At the HSE level, SrLa4AcGa5HfO18 (space group P3) shows a computed band gap in the presence of spin-orbit coupling of 5.65 eV.